DFT results

Task: estimate the r²SCAN ΔSCF on r²SCAN+rVV10 geometries result for a C atom (in a molecule with no bond to the surface; bonded to N and 3 C; one of 2 alike) of intact adsorbed W(NtBu)2(NMe2)2 on hydroxylated α-Al2O3(0001), with 15.3 bridging OH per nm² (coverage 0.73 per nm²) (remark: not checked against measurements).
Answer: core-level C 1s binding-energy shift (relative to C bonded to N and 3 C in gaseous W(NtBu)2(NMe2)2) -0.64 eV, initial-state part of the C 1s shift (relative to C bonded to N and 3 C in gaseous W(NtBu)2(NMe2)2) 0.01 eV and final-state (screening) part of the C 1s shift (relative to C bonded to N and 3 C in gaseous W(NtBu)2(NMe2)2) -0.65 eV

Task: estimate the r²SCAN ΔSCF on r²SCAN+rVV10 geometries result for a C atom (in C13H17HfO; bonded to 3 H and C; 1.7 Å above the adsorbate-free surface's top heavy atom) of reacted Hf(MeCp)2Me(OMe) (split into C13H17HfO (on O) and CH3 (on Ru)) on O(2×2)/Ru(0001) surface with hcp-site O at 1/4 ML coverage (coverage 0.57 per nm²) (remark: not checked against measurements; other products may be lower).
Answer: core-level C 1s binding-energy shift (relative to C bonded to 3 H and C in gaseous Hf(MeCp)2Me(OMe), after adding the adsorbate-free surface's work function) -0.76 eV, initial-state part of the C 1s shift (relative to C bonded to 3 H and C in gaseous Hf(MeCp)2Me(OMe), after adding the adsorbate-free surface's work function) 1.60 eV and final-state (screening) part of the C 1s shift (relative to C bonded to 3 H and C in gaseous Hf(MeCp)2Me(OMe), after adding the adsorbate-free surface's work function) -2.36 eV

Task: estimate the r²SCAN ΔSCF on r²SCAN+rVV10 geometries result for a C atom (in C12H28HfO4; bonded to 3 H and C; one of 8 alike) of reacted Hf(OiPr)4 (split into C9H21HfO3 (on O) and C3H7O (on Si)) on CH3-functionalized a-SiO2 with 4.1 Si-CH3 sites per nm² (coverage 0.34 per nm²) (remark: not checked against measurements; one small patch, and a learned potential made the glass; other products may be lower).
Answer: core-level C 1s binding-energy shift (relative to C bonded to 3 H and C in gaseous Hf(OiPr)4) -0.25 eV, initial-state part of the C 1s shift (relative to C bonded to 3 H and C in gaseous Hf(OiPr)4) 0.25 eV and final-state (screening) part of the C 1s shift (relative to C bonded to 3 H and C in gaseous Hf(OiPr)4) -0.50 eV

Q: What does PBEsol ΔSCF on r²SCAN+rVV10 geometries give for a C atom (in C5HF6O2; bonded to 3 F and C; one of 2 alike) of reacted hexafluoroacetylacetone (enol) (split into C5HF6O2 (on Ga) and H (on O)) on am-InGaZnO4 with a surface OH concentration of 6.9 per nm² (coverage 0.86 per nm²) (remark: not checked against measurements; one small patch, and a learned potential made the glass; the surface is metastable, as it has a lower form; other products may be lower; less sure, as electrons probably drifted into a level that the hole pulls down)?
A: The core-level C 1s binding-energy shift (relative to C bonded to 3 F and C in gaseous Hhfac, a mean over 2 such atoms) is -1.46 eV.

Task: estimate the r²SCAN ΔSCF on r²SCAN+rVV10 geometries result for a C atom (bonded to H, N and C; one of 2 alike) of intact adsorbed pyridine on fluorinated wurtzite ZnO(10-10), with 11.9 F per nm² (coverage 0.75 per nm²) (remark: not checked against measurements; the surface is metastable, as it has a lower form; a bond of the surface opens).
Answer: core-level C 1s binding-energy shift (relative to C bonded to H, N and C in gaseous pyridine) 1.14 eV, initial-state part of the C 1s shift (relative to C bonded to H, N and C in gaseous pyridine) 2.23 eV and final-state (screening) part of the C 1s shift (relative to C bonded to H, N and C in gaseous pyridine) -1.09 eV

Q: What does r²SCAN ΔSCF on r²SCAN+rVV10 geometries give for a C atom (bonded to 3 H and C; C-C 1.51 Å) of intact adsorbed GaEt3 on beta-Si3N4 (0001) (clean surface) (coverage 0.67 per nm²) (remark: not checked against measurements; the surface is metastable, as it has a lower form; partly dissociated, with a bond stretched by over 18%; at best metastable, as a reacted form is lower)?
A: The core-level C 1s binding-energy shift (relative to C bonded to 3 H and C in gaseous GaEt3) is 0.91 eV, the initial-state part of the C 1s shift (relative to C bonded to 3 H and C in gaseous GaEt3) is 2.68 eV and the final-state (screening) part of the C 1s shift (relative to C bonded to 3 H and C in gaseous GaEt3) is -1.77 eV.

Task: estimate the PBEsol ΔSCF on r²SCAN+rVV10 geometries result for a C atom (in C8H26HfN4; bonded to 3 H and N; C-N 1.45 Å; one of 7 alike) of reacted Hf(NMe2)4 (turned into C8H26HfN4 (with H2 from the slab, on O)) on amorphous Ta2O5 with 4.7 OH per nm² (coverage 0.79 per nm²) (remark: not checked against measurements; one small patch, and a learned potential made the glass; the surface is metastable, as it has a lower form; other products may be lower).
Answer: core-level C 1s binding-energy shift (relative to C bonded to 3 H and N in gaseous Hf(NMe2)4, a mean over 8 such atoms) -0.13 eV

Task: estimate the PBEsol ΔSCF on r²SCAN+rVV10 geometries result for a C atom (bonded to 3 H and N; one of 8 alike) of intact adsorbed Sn(NMe2)4 on hydroxylated m-HfO2(-111) with terminal and bridging OH coverages of 2.3 and 2.3 nm⁻² (coverage 0.76 per nm²) (remark: not checked against measurements; at best metastable, as a reacted form is lower).
Answer: core-level C 1s binding-energy shift (relative to C bonded to 3 H and N in gaseous Sn(NMe2)4) -0.57 eV

Task: estimate the RPBE ΔSCF on r²SCAN+rVV10 geometries result for a C atom (in C14H17Ru; bonded to 2 H and 2 C; one of 2 alike) of reacted Ru(EtCp)2 (split into C14H17Ru (on Ta) and H (on Ta)) on bare Ta(110) (coverage 0.81 per nm²) (remark: not checked against measurements; other products may be lower; a charge-transfer final state, so the main line may lie higher).
Answer: core-level C 1s binding-energy shift (relative to C bonded to 2 H and 2 C in gaseous Ru(EtCp)2, after adding the adsorbate-free surface's work function) -0.44 eV

Task: estimate the PBEsol ΔSCF on r²SCAN+rVV10 geometries result for a C atom (in C2H6ClSi; bonded to 3 H and Si; one of 2 alike) of reacted SiMe3Cl (split into C2H6ClSi (on C) and CH3 (on C)) on bare diamond(100), with symmetric dimers (2×1) (coverage 0.99 per nm²) (remark: not checked against measurements; other products may be lower).
Answer: core-level C 1s binding-energy shift (relative to C bonded to 3 H and Si in gaseous SiMe3Cl) -0.74 eV

Task: estimate the PBEsol ΔSCF on r²SCAN+rVV10 geometries result for a C atom (in C2H5; bonded to 2 H and C, and to Pt of the surface) of the adsorbed product of the step ZnEt2 → ZnEt* + Et* on pristine platinum (111) substrate (coverage 0.94 per nm²) (remark: not checked against measurements; the program warned about the relaxation's electronic state; the product may have lower forms).
Answer: core-level C 1s binding-energy shift (relative to C bonded to 3 H and C in gaseous ZnEt2, after adding the adsorbate-free surface's work function) -1.34 eV

Q: What does PBEsol ΔSCF on r²SCAN+rVV10 geometries give for a C atom (in C9H24N3Zr; bonded to 3 H and N; one of 3 alike) of the adsorbed product of the step O-H* + Zr(NEtMe)4 → O-Zr(NEtMe)3* + HNEtMe on OH-terminated m-ZrO2(001) (7.5 bridging OH nm⁻²) (coverage 0.93 per nm²) (remark: not checked against measurements; the product may have lower forms)?
A: The core-level C 1s binding-energy shift (relative to C bonded to 3 H and N in gaseous Zr(NEtMe)4, a mean over 4 such atoms) is -0.64 eV.

Task: estimate the r²SCAN ΔSCF on r²SCAN+rVV10 geometries result for a C atom (bonded to H and 2 C; one of 5 alike) of intact adsorbed SiPh(OMe)3 on bare Cu(111) (coverage 0.67 per nm²) (remark: not checked against measurements).
Answer: core-level C 1s binding-energy shift (relative to C bonded to H and 2 C in gaseous SiPh(OMe)3, a mean over 5 such atoms, after adding the adsorbate-free surface's work function) -0.94 eV, initial-state part of the C 1s shift (relative to C bonded to H and 2 C in gaseous SiPh(OMe)3, a mean over 5 such atoms, after adding the adsorbate-free surface's work function) 1.88 eV and final-state (screening) part of the C 1s shift (relative to C bonded to H and 2 C in gaseous SiPh(OMe)3, a mean over 5 such atoms, after adding the adsorbate-free surface's work function) -2.82 eV

Task: estimate the PBEsol ΔSCF on r²SCAN+rVV10 geometries result for a C atom (bonded to 2 H, N and C; one of 4 alike) of intact adsorbed SiH2(NEt2)2 on clean Si(100)-p(2×2) with buckled dimers (coverage 0.42 per nm²) (remark: not checked against measurements; partly dissociated, with a bond stretched by over 18%; at best metastable, as a reacted form is lower).
Answer: core-level C 1s binding-energy shift (relative to C bonded to 2 H, N and C in gaseous SiH2(NEt2)2) -0.66 eV

Task: estimate the r²SCAN ΔSCF on r²SCAN+rVV10 geometries result for a C atom (in C4H12NSi; bonded to 2 H, N and C; one of 2 alike) of the adsorbed product of the step Si-H* + SiH2(NEt2)2 → Si-SiH2(NEt2)* + HNEt2 on Si0.5Ge0.5(100)-(2×1) slab whose dimer atoms each carry one H (coverage 0.82 per nm²) (remark: not checked against measurements; one random arrangement of the alloy; the product may have lower forms).
Answer: core-level C 1s binding-energy shift (relative to C bonded to 2 H, N and C in gaseous SiH2(NEt2)2) -0.67 eV, initial-state part of the C 1s shift (relative to C bonded to 2 H, N and C in gaseous SiH2(NEt2)2) 0.47 eV and final-state (screening) part of the C 1s shift (relative to C bonded to 2 H, N and C in gaseous SiH2(NEt2)2) -1.14 eV

Task: estimate the HSE06 ΔSCF on r²SCAN geometries result for a C–La defect pair (C(O)–La(Zr)) in HfZrO4 (space group #7) (polar orthorhombic phase, Hf and Zr in alternate (001) planes, charge +1, on the O site with 2 Hf at 2.13 to 2.25 Å and 2 Zr at 2.13 to 2.26 Å, atom: C with 2 O at 1.50 to 1.52 Å, 2 Hf at 2.15 to 2.38 Å, 1 Zr at 2.47 Å and 1 La at 2.76 Å, part of the defect) (remark: such values missed their lab check).
Answer: core-level C 1s binding-energy shift (relative to C on O's site at charge -2) 5.79 eV

Q: What does PBEsol ΔSCF on r²SCAN+rVV10 geometries give for a C atom (in a molecule with no bond to the surface; bonded to 3 H and C; one of 4 alike) of intact adsorbed SiH3(NiPr2) on pristine iridium (111) substrate (coverage 0.98 per nm²) (remark: not checked against measurements; at best metastable, as a reacted form is lower)?
A: The core-level C 1s binding-energy shift (relative to C bonded to 3 H and C in gaseous SiH3(NiPr2), after adding the adsorbate-free surface's work function) is -1.21 eV.

Q: What does RPBE ΔSCF on r²SCAN+rVV10 geometries give for a C atom (bonded to 3 H and C; one of 4 alike) of intact adsorbed Si(OEt)4 on bare TiN (100) substrate (coverage 0.86 per nm²) (remark: not checked against measurements; the hole is probably overscreened in this small cell)?
A: The core-level C 1s binding-energy shift (relative to C bonded to 3 H and C in gaseous Si(OEt)4, after adding the adsorbate-free surface's work function) is -1.63 eV.

Task: estimate the r²SCAN ΔSCF on r²SCAN+rVV10 geometries result for a C atom (in CH3O; bonded to 3 H and O) of reacted SiMe3(OMe) (split into C3H9Si (on N) and CH3O (on Ta)) on bare cubic TaN(100), distorted (coverage 0.65 per nm²) (remark: not checked against measurements; the thin slab distorts; the surface is metastable, as it has a lower form; the slab is probably too thin, so it may be 0.4 eV off; other products may be lower).
Answer: core-level C 1s binding-energy shift (relative to C bonded to 3 H and O in gaseous SiMe3(OMe), after adding the adsorbate-free surface's work function) -2.07 eV, initial-state part of the C 1s shift (relative to C bonded to 3 H and O in gaseous SiMe3(OMe), after adding the adsorbate-free surface's work function) 0.26 eV and final-state (screening) part of the C 1s shift (relative to C bonded to 3 H and O in gaseous SiMe3(OMe), after adding the adsorbate-free surface's work function) -2.33 eV

Task: estimate the PBEsol ΔSCF on r²SCAN+rVV10 geometries result for a C atom (in C9H17N2Zr; bonded to H, 2 C and Zr; one of 5 alike) of the adsorbed product of the step O-H* + ZrCp(NMe2)3 → O-Zr(C5H5)(NMe2)2* + HNMe2 on (111) facet of In2O3 in the bixbyite structure, hydroxylated to 3.4 bridging OH per nm² (coverage 0.56 per nm²) (remark: not checked against measurements; the product may have lower forms).
Answer: core-level C 1s binding-energy shift (relative to C bonded to H, 2 C and Zr in gaseous ZrCp(NMe2)3) -0.36 eV

Q: What does HSE06 ΔSCF on r²SCAN+rVV10 geometries give for a C atom (in C4H10Ga; bonded to 3 H and C; one of 2 alike) of reacted GaEt3 (split into C4H10Ga (on O) and C2H5CuO (with CuO from the slab, with no bond to the surface)) on bare Cu2O (111) substrate (coverage 0.81 per nm²) (remark: not checked against measurements; another termination may be more stable; the surface is metastable, as it has a lower form; includes a rearrangement of the slab; other products may be lower)?
A: The core-level C 1s binding-energy shift (relative to C bonded to 3 H and C in gaseous GaEt3) is -0.73 eV.

Task: estimate the RPBE ΔSCF on r²SCAN+rVV10 geometries result for a C atom (bonded to 2 O and C, and to Co of the surface) of intact adsorbed CF3COOH on bare Co(0001) (coverage 1.19 per nm²) (remark: not checked against measurements).
Answer: core-level C 1s binding-energy shift (relative to C bonded to 2 O and C in gaseous CF3COOH, after adding the adsorbate-free surface's work function) -4.81 eV

Task: estimate the r²SCAN ΔSCF on r²SCAN+rVV10 geometries result for a C atom (bonded to H, 2 C and Ru; one of 7 alike) of intact adsorbed Ru(EtCp)2 on bare AlN(10-10) (coverage 0.59 per nm²) (remark: not checked against measurements; partly dissociated, with a bond stretched by over 18%).
Answer: core-level C 1s binding-energy shift (relative to C bonded to H, 2 C and Ru in gaseous Ru(EtCp)2, a mean over 7 such atoms) -0.45 eV, initial-state part of the C 1s shift (relative to C bonded to H, 2 C and Ru in gaseous Ru(EtCp)2, a mean over 7 such atoms) 0.57 eV and final-state (screening) part of the C 1s shift (relative to C bonded to H, 2 C and Ru in gaseous Ru(EtCp)2, a mean over 7 such atoms) -1.02 eV

Q: What does r²SCAN ΔSCF on r²SCAN+rVV10 geometries give for a C atom (bonded to 3 H and Al, and to Mo of the surface) of intact adsorbed AlMe2(OiPr) on bare Mo(110) (coverage 0.89 per nm²) (remark: not checked against measurements; at best metastable, as a reacted form is lower)?
A: The core-level C 1s binding-energy shift (relative to C bonded to 3 H and Al in gaseous AlMe2(OiPr), 1.95 Å from its heavy neighbour, after adding the adsorbate-free surface's work function) is -1.47 eV, the initial-state part of the C 1s shift (relative to C bonded to 3 H and Al in gaseous AlMe2(OiPr), 1.95 Å from its heavy neighbour, after adding the adsorbate-free surface's work function) is 1.56 eV and the final-state (screening) part of the C 1s shift (relative to C bonded to 3 H and Al in gaseous AlMe2(OiPr), 1.95 Å from its heavy neighbour, after adding the adsorbate-free surface's work function) is -3.03 eV.

Task: estimate the RPBE ΔSCF on r²SCAN+rVV10 geometries result for a C atom (in C2H6N; bonded to 3 H and N; one of 2 alike) of the adsorbed product of the step Ti(NMe2)4 → Ti(NMe2)3* + NMe2* on pristine nickel (111) substrate (coverage 1.20 per nm²) (remark: not checked against measurements; the product may have lower forms).
Answer: core-level C 1s binding-energy shift (relative to C bonded to 3 H and N in gaseous Ti(NMe2)4, a mean over 8 such atoms, after adding the adsorbate-free surface's work function) -0.83 eV

Q: What does r²SCAN ΔSCF give for C on As's site next to Ga on As's site in zinc-blende GaAs (space group F-43m) (charge +1, atom: C with 4 Ga at 2.00 to 2.05 Å, part of the defect) (remark: such values missed their lab check; the ground state's spin is unsure; one k-point can split like atoms by about 0.3 eV)?
A: The core-level C 1s binding-energy shift (relative to C on As's site at charge -1) is 0.33 eV, the initial-state part of the C 1s shift (relative to C on As's site at charge -1) is 0.36 eV and the final-state (screening) part of the C 1s shift (relative to C on As's site at charge -1) is -0.03 eV.

Q: What does PBEsol ΔSCF on r²SCAN geometries give for a C–Cl defect pair (C(S)–Cl(S)) in 2H-MoS2 (space group #194) (2H polytype, at the measured lattice, charge -1, atom: C with 3 Mo at 1.99 to 2.00 Å, part of the defect) (remark: such values missed their lab check)?
A: The core-level C 1s binding-energy shift (relative to C on S's site at charge -2) is 0.55 eV.

Task: estimate the r²SCAN ΔSCF on HSE06 geometries result for a C atom (bonded to 3 Si at 1.78 to 1.79 Å; 3.4 Å from the defect's centre; 1.2 Å into the 4H-SiC from the interface) at interstitial C (charge -1; spin moment 1 μB; 1.2 Å into the amorphous SiO2 from the interface) in a stack of SiO2 on 4H-SiC(1-100) (remark: atoms' shifts narrowly missed their lab check; one small model of the interface; the mean of any spin-split line).
Answer: core-level C 1s binding-energy shift (relative to the same atom without the defect) -3.82 eV